Computed values

Formula; Symmetry; System; Functional; Remark; Result
Ni5LiCs4S8; Cm, No. 8; well-separated dopants; BLYP+U; doubtful: the moment doesn't fit the electron count, so bands are partly filled on this k-mesh; "total magnetic moment per cell 0.724 μ_B; largest local spin magnetic moment μ_spin 0.055 μ_B"
β-MoZnO4; -; Sn-for-Mo substitution, substitution level 1/4; LDA; -; "total magnetic moment per cell 1.999 μ_B; largest local spin magnetic moment μ_spin 0.489 μ_B"
2H beta-GaSe; -; Na-for-Se substitution, substitution level 1/16; r²SCAN+rVV10; doubtful: the moment doesn't fit the electron count, so bands are partly filled on this k-mesh; "total magnetic moment per cell 0.778 μ_B; largest local spin magnetic moment μ_spin 0.076 μ_B"
LiHTe; Pmc21, No. 26; P-for-Te substitution (site 2 of 2), x_P = 25%; PBEsol; doubtful; "total magnetic moment per cell 0.500 μ_B; largest local spin magnetic moment μ_spin 0.131 μ_B"
NbBiMnO5; P1, No. 1; Sb-for-Bi substitution, substitution level 1/4; r²SCAN; -; "total magnetic moment per cell 0.000 μ_B; largest local spin magnetic moment μ_spin 4.307 μ_B"
zinc-blende BeS; F-43m, No. 216; Si-for-S substitution, substitution level 1/27; TASK; -; "total magnetic moment per cell 1.988 μ_B; largest local spin magnetic moment μ_spin 0.477 μ_B"
Sn2TiO4; P42/mbc; Ga substituting for Sn, 1 in 8; PBEsol+U; -; "total magnetic moment per cell 0.999 μ_B; largest local spin magnetic moment μ_spin 0.301 μ_B"
anatase TiO2; -; Bi-for-Ti substitution, substitution level 1/10; PBEsol; -; "total magnetic moment per cell 1 μ_B; largest local spin magnetic moment μ_spin 0.134 μ_B"
KO2Cl; Cmcm; Te substituting for Cl, 1 in 8; PBEsol; -; total magnetic moment per cell 1 μ_B
IrNiKCl6; P312, No. 149; neutral interstitial H, supercell size: 27 atoms; optB88-vdW; -; "total magnetic moment per cell 5 μ_B; largest local spin magnetic moment μ_spin 1.422 μ_B"
K4MnCl6; Im-3m; neutral Cl vacancy, 44-atom cell; PBEsol; -; "total magnetic moment per cell 19 μ_B; largest local spin magnetic moment μ_spin 4.432 μ_B"
BiLuBa2O6; C2/m, No. 12; neutral Ba monovacancy, supercell size: 30 atoms; PBEsol; -; "total magnetic moment per cell 1.999 μ_B; largest local spin magnetic moment μ_spin 0.169 μ_B"
CuKCs4O2Se; P4/mmm, No. 123; I-for-Se substitution, substitution level 1/4; mBEEF; doubtful: the moment doesn't fit the electron count, so bands are partly filled on this k-mesh; "total magnetic moment per cell 0.840 μ_B; largest local spin magnetic moment μ_spin 0.008 μ_B"
K3Ni2F7; I4/mmm; O substituting for F (site 3 of 3), 1 in 14; PBEsol; not the ground state; "total magnetic moment per cell 7 μ_B; largest local spin magnetic moment μ_spin 1.664 μ_B"
double perovskite UMgBa2O6; -; F-for-O substitution, substitution level 1/18; PBEsol; -; "total magnetic moment per cell 1 μ_B; largest local spin magnetic moment μ_spin 0.657 μ_B"
ScUS3; Cmcm, No. 63; As-for-S substitution (site 1 of 2), x_As = 8.33%; HSE06; -; "total magnetic moment per cell 10.55 μ_B; largest local spin magnetic moment μ_spin 2.361 μ_B"
Zn6S5Te; R3; neutral Zn vacancy (site 1 of 4), 24-atom cell; WC; doubtful: the moment doesn't fit the electron count, so bands are partly filled on this k-mesh; "total magnetic moment per cell 1.037 μ_B; largest local spin magnetic moment μ_spin 0.194 μ_B"
RuYKH6; F-43m, No. 216; neutral Y on the Ru site, supercell size: 72 atoms; vdW-DF-C09; -; "total magnetic moment per cell 1 μ_B; largest local spin magnetic moment μ_spin 0.379 μ_B"
AuKTe; P63/mmc, No. 194; Sb-for-Te substitution, substitution level 1/8; LDA; doubtful; "total magnetic moment per cell 0.333 μ_B; largest local spin magnetic moment μ_spin 0.034 μ_B"
wolframite-type TaGaO4; -; Ni-for-Ga substitution, x_Ni = 25%; PBEsol; -; "total magnetic moment per cell 1 μ_B; largest local spin magnetic moment μ_spin 0.740 μ_B"
LuLi2KSb2; P-3m1, No. 164; Ti-for-Lu substitution, substitution level 1/4; optB88-vdW; doubtful: the moment doesn't fit the electron count, so bands are partly filled on this k-mesh; "total magnetic moment per cell 1.115 μ_B; largest local spin magnetic moment μ_spin 1.094 μ_B"
K2CoV2O7; P-421m; N substituting for O (next to 2 V), 1 in 14; r²SCAN+rVV10; -; "total magnetic moment per cell 7 μ_B; largest local spin magnetic moment μ_spin 2.698 μ_B"
Ta2O5; Pmmn, No. 59; Ce-for-Ta substitution, x_Ce = 12.5%; PBE0; doubtful; "total magnetic moment per cell 0.000 μ_B; largest local spin magnetic moment μ_spin 0.085 μ_B"
Mg4RbSb3; R-3m, No. 166; In-for-Mg substitution (4-fold site), substitution level 1/16; LDA; doubtful; "total magnetic moment per cell 0.004 μ_B; largest local spin magnetic moment μ_spin 0.001 μ_B"